crystal	space group	theory	total magnetic moment per atom [μ_B/atom]
HgZnO2	P-4m2	optB86b-vdW	0.00
double perovskite barium indium tantalate	-	r2SCAN+rVV10	0.00